At the HSE12s level, the (010) facet of ordered CdS0.25Se0.75 [C2/m] (slab thickness = 7.9 Å) (remark: doubtful: this k-mesh is coarse for a metal) shows an electron affinity of 4.64 eV.
At the PBEsol level, ordered Ba0.0625Sr0.9375 [P4/mmm] shows a density of states within about 0.4 eV of the Fermi level of 1.443 states/eV per atom.
At the HSE06 level, Pt substituting for Zn in zinc aluminate spinel (site fraction 1/4) shows a substitution energy of 6.12 eV.
At the PBEsol level, TaNiPdAu [F222] shows a volume of 14.6 Å³ per atom.